With transition-state theory on optB88-vdW//r2SCAN+rVV10, we obtain for tricarbonyl(trimethylenemethane)ruthenium adsorbed on a full inhibitor layer of aniline (bound by aniline + OH* → C6H6N* + H2O; 2.3 per nm²) on hydroxylated m-ZrO2(-111) surface (4.5 bridging OH/nm²) (1.33 nm² slab cell, gas phase at 10 Pa) (remark: not checked against measurements; with estimated vibrations) a common logarithm of the fraction of sites occupied by the intact molecule at equilibrium at 250 °C, disregarding reactions of -3.9.
Calculations on an isolated neutral O–Ca atom pair (lowest-energy state found, separate α and β spatial orbitals) with scalar-relativistic Hartree-Fock (remark: unlike r2SCAN's) yield an excess of α over β electrons at an interatomic distance of 0.4 Å of 2 and an excess of α over β electrons at an interatomic distance of 0.45 Å of 2.
With HSE06, we obtain for P on the C site in tetraboron carbide [#8] (site 2a, first coordination shell 6 × B, average site–B distance 1.74 Å) a shortest P–B bond length, q = +1 of 1.82 Å, a magnitude of the P displacement from its lattice site for defect charge +1 of 0.13 Å, a shortest P–B bond length, q = -1 of 1.80 Å and a magnitude of the P displacement from its lattice site for defect charge -1 of 0.52 Å.
Calculations on B on the Si site complexed with Ge on the Si site in low quartz (silicon dioxide) (charge state +1, total spin 1, approximate point group C1) with HSE06 (remark: HSE06, which gave the structure, may spread the hole too far) yield a total spin population on the B atoms of -0.04 electrons, a total spin population on the Ge atoms of 0.00 electrons, a total spin population on the O atoms of 2.05 electrons and a total spin population on the Si atoms of -0.01 electrons.
With PBE0-D3(BJ), we obtain for the gas-phase reaction BiEt3 → BiHEt2 + C2H4 (remark: not checked against measurements) a reaction enthalpy ΔHr at T = 298 K of 117.2 kJ mol⁻¹ and an entropy of reaction, ΔS_rxn (T = 298 K, P = 1 bar) of 162 J/(mol K).
With ωB97M-V//r2SCAN+rVV10, we obtain for the reaction OH* → O* + H* (decomposition of an adsorbed fragment; the group's H moves to a surface N atom that is three or more bonds from its site, and its O atom bonds to a surface Ga atom that is two bonds from its site) at two bonded surface atoms (Ga-OH and N-H) on otherwise bare GaN(10-10) (periodic surface cell, 1.32 nm²) (remark: r2SCAN+rVV10 missed its lab check on barriers) a ΔE‡ of 1.60 eV and an energy barrier of the reverse step of 0.72 eV.
Calculations on the reaction Al(C2H5)(EtCp)* → Al(C2H5)* + (EtCp)* on Al/Ni-terminated NiAl(110) with harmonic transition-state theory on r2SCAN+rVV10//rev-vdW-DF2 (remark: the same calculation in rev-vdW-DF2 missed its lab check on barriers) yield a log10(kf/s⁻¹) at 200 °C of 9.7, a log10(kf/s⁻¹) at 300 °C of 10.2, a log10(kf/s⁻¹) at 400 °C of 10.5 and a log10(k_rev/s⁻¹) at 300 °C, per site at unit coverages of 8.1.
With scalar-relativistic LDA, we obtain for an isolated neutral Br–Y atom pair (ΔE = E_pair − ΣE_atom, lowest electronic state identified) (remark: not checked against measurements) an interaction potential at an internuclear distance of 2.2 Å of -4.616 eV.
Calculations on an O atom (of a hydroxyl; neighbours Zn at 1.97 Å (which has 4 O), In at 2.11 Å (6 O); H at 0.984 Å; 0.98 Å from the defect) at interstitial H (charge +1; as a hydroxyl; nearest metals Zn at 2.5 Å, In at 2.7 Å, Zn at 2.8 Å, Ga at 3.0 Å and Zn at 3.0 Å) in amorphous 1:3:2 indium-gallium-zinc oxide (convolved with a 1 eV broadening function, energies calibrated on the observed peak of ZnO) with r2SCAN with a full core hole (remark: not checked against measurements; a learned potential made the glass) yield an O K-edge XAS cross section at the maximum of the sole peak of 1.65 Mb.
Calculations on P21/c ZrO2 with 12.5% of the cations replaced by Y, charge-balanced by O vacancies at 3.12% site concentration (in-plane cell vectors of the polar phase's (001) plane scaled by +2% biaxial strain, own orientation of lowest energy, one special quasi-random Zr28Y4O62 cell) with r2SCAN+rVV10 yield an effective coordination number around Y of 6.6, an average bond length of Y of 2.276 Å, an effective coordination number around Zr of 6.5, an average bond length of Zr of 2.136 Å, an effective coordination number around O of 3.4 and an average bond length of O of 2.149 Å.
With r2SCAN ΔSCF on r2SCAN+rVV10 geometries, we obtain for a C atom (in C4H9S; bonded to 3 H and C) of reacted BuSH (split into C4H9S (on Co) and H (on Co)) on bare Co(0001) slab (surface coverage 1.19 nm⁻²) (remark: not checked against measurements; other products may be lower) an initial-state part of the C 1s shift (relative to C bonded to 3 H and C in gaseous BuSH, after adding the adsorbate-free surface's work function) of 0.71 eV.
With ωB97X-D3(BJ), we obtain for gaseous Hf(NH2)(NMe2)3 (name: amidotris(dimethylamido)hafnium) a zero-point energy EZP of 7.325 eV.
With r²SCAN, we obtain for an In atom (with a share of the trapped electrons; neighbours O at 2.09, 2.22, 2.27, 2.39 and 2.43 Å; nearest metal In at 2.84 Å; 3.17 Å from the defect) at interstitial H (charge -1; as a hydroxyl; nearest metals Ga at 2.3 Å, Ga at 2.3 Å, Zn at 2.4 Å, Zn at 2.5 Å and In at 3.2 Å) in amorphous InGaZnO4 (cooled at 270 K/ps) (remark: such values missed their lab check, which had only other elements; a learned potential made the glass; metals trap two of the electrons, and in HSE06 such forms are almost never as stable as charge +1; includes a lasting rearrangement of the glass) an indium-115 quadrupolar coupling C_Q of -338 MHz and an EFG tensor asymmetry of 0.44.
Calculations on Pt on the W site in 2H-tungsten(IV) selenide with r2SCAN+rVV10 yield a QTAIM charge of the Pt atom with the defect in the +1 charge state of -0.08 e, a QTAIM charge of the Pt atom with the defect in the -1 charge state of -0.08 e and a QTAIM charge of the Pt atom with the defect in the -2 charge state of -0.08 e.
Calculations on H(i) diffusion in nickel monosilicide [#62] with PBEsol on rescaled r2SCAN geometries (remark: not checked against measurements) yield a classical migration barrier in the [010] direction (no zero-point correction) of 0.36 eV and a migration energy Em along [010] including r2SCAN ZPE of 0.37 eV.
With HSE06, we obtain for an N dangling bond (backed by three Ga) with added H near the interface of SiO2 on the polar faces of Al0.25Ga0.75N (1.1 Å into the Al0.25Ga0.75N from interface 2, the N face, (000-1), of Al0.25Ga0.75N against SiO2) (remark: one site in one model; a lower structure may be missing; not checked against measurements) a dissociation energy for release of a free H atom, defect charge q = 0 in both initial and final states of 4.96 eV, a binding energy (BE) relative to gas-phase atomic H (EF − E_VBM = 0 in Al0.25Ga0.75N, positive means bound) of 4.96 eV, a binding energy with respect to free atomic hydrogen for a mid-gap Fermi level in Al0.25Ga0.75N (positive means favourable) of 4.96 eV and a binding energy relative to an isolated H atom with the Fermi level at the conduction band minimum of Al0.25Ga0.75N (positive = bound) of 3.18 eV.
With r2SCAN+rVV10, we obtain for the reaction Ga* + BF3(g) → [1 B in Ga's place]* + GaF3(g) at a top Ga atom (originally bonded to 3 O) on clean β-Ga2O3(010) (1.37 nm^2 surface supercell) (remark: not checked against measurements; the surface is metastable, as it has a lower form) a calculated reaction energy of the conversion reaction of 0.75 eV.
Calculations on an O atom (bonded to 1 In, 1 Ga and 1 Zn; to 1 In, 1 Ga and 2 Zn without the defect; 3.62 Å from the defect) at interstitial H (charge -1; as a hydroxyl; nearest metals Ga at 2.3 Å, Zn at 2.4 Å, Zn at 2.5 Å, Zn at 2.5 Å and In at 3.1 Å) in amorphous 1:1:2 indium-gallium-zinc oxide with HSE06 on r2SCAN geometries (remark: such values missed their lab check; a learned potential made the glass; it may ionize in a larger cell; metals trap two of the electrons, and in HSE06 such forms are almost never as stable as charge +1) yield an electric quadrupole coupling constant C_Q of the O-17 nucleus of 4.61 MHz.
Calculations on an additional molybdenum atom in the amorphous Zn2SiO4 matrix (charge state q = +1, lowest-energy site per supercell, averaged over supercells) with r²SCAN (remark: this method missed its lab check; a learned potential made the glass; an electronic state is unsure) yield a distance between Mo and the closest atom of 2.01 Å.
Calculations on the gas-phase oxidative addition Ru(PhEt) + HI → RuH(PhEt)I (PhEt: ethylbenzene) with collision theory for hard spheres 5 Å across (remark: not checked against measurements; no saddle was found, and the real rate may be far lower; needs a change of spin, so may be far slower; may be far slower at low pressure) yield an upper limit of log10 of the reaction rate constant in cm³ per molecule per second (S = 0 pathway, 100 °C, P → ∞) of -9.6, an upper limit of log10 of the reaction rate constant in cm³ per molecule per second (S = 0 pathway, 200 °C, P → ∞) of -9.6, an upper limit of log10 of the reaction rate constant in cm³ per molecule per second (S = 0 pathway, 300 °C, P → ∞) of -9.5 and an upper limit of log10 of the reaction rate constant in cm³ per molecule per second (S = 0 pathway, 400 °C, P → ∞) of -9.5.
Calculations on V_O + S near the interface of a-Al2O3 on a-In3GaZn2O8 (z = 0.4 Å into amorphous Al2O3, with z = 0 at interface 1) with HSE06 (remark: one site in one model; shallow levels aren't counted; the passivant doesn't stay bonded at the defect; its depth differs with its charge) yield a most stable defect charge state with the Fermi energy at the amorphous In3GaZn2O8 valence-band edge of 4 e and a charge state of lowest formation energy at the conduction band minimum of amorphous In3GaZn2O8 of 0.00 e.
With r2SCAN+rVV10 on rescaled r2SCAN geometries, we obtain for one Ar atom captured by the Cu monovacancy in copper dialuminide [#140] (Ar adjacent to 11 Al and 3 Cu, one Al_Cu antisite formed by Al vacating its own site) (remark: not checked against measurements; the small cell strains the interstitial, raising its energy) an interstitial Ar–vacancy binding energy without zero-point correction (positive = attractive) of 1.74 eV and a vacancy trap binding energy for the argon interstitial (attraction positive, r2SCAN ZPVE included) of 1.74 eV.
Calculations on C on O's site next to F on O's site in HfZrO4 [Pc] (an ordered alloy, in its lowest form at each charge) with HSE06 (remark: not checked against measurements) yield a lowest principal elastic dipole moment at charge -1 and EF = Ev (positive sign: defect expands the lattice) of 2.5 eV, a middle eigenvalue of the elastic dipole tensor, charge state -1, EF at the valence band maximum (positive for lattice expansion) of 12.1 eV and a largest elastic dipole eigenvalue at charge -1, Fermi energy at the valence-band maximum (positive if the lattice expands) of 14.5 eV.
With r²SCAN, we obtain for vacancy-assisted Ru migration in wolfram [#223] (W-site substitutional–vacancy pair, vacancy also on the W site) (remark: this method missed its lab check on differences between solutes) an Ea for diffusion, equilibrium cv of 6.78 eV and an activation energy of diffusion at a fixed vacancy concentration of 3.02 eV.